DFT results

Calculations on the hexagonal LaIrZn (11-20) surface (P-6m2, No. 187) (t_film = 4.3 Å) with HSE06 (remark: doubtful: it includes the strain energy of another functional's geometry) yield a surface energy of 0.79 J/m².